First-principles data

r2SCAN+rVV10 run on TaTe4 (tantalum tetratelluride) (space group P4/ncc) finished: density = 7.75 g/cm³, energy above competing phases = -21 meV/atom, cohesive energy = 3.97 eV/atom, states at Fermi level = 0.15 per eV per atom